{"compound": "La-Zn compound La₂Zn₃", "space_group": "No. 164", "method": "r²SCAN", "ΔH_f [eV per atom]": -0.22}
{"compound": "BeCuAs (beryllium copper arsenide)", "space_group": "No. 166", "method": "PET-OMAD-S (machine-learned potential)", "ΔH_f [eV per atom]": 0.02}
{"compound": "CrPt", "space_group": "P4/mmm", "method": "LDA", "remark": "not the ground state; doubtful", "ΔH_f [eV per atom]": -0.14}
{"compound": "Ca-Ag-Al compound CaAgAl₆", "space_group": "No. 123", "method": "r2SCAN-L", "ΔH_f [eV per atom]": -0.15}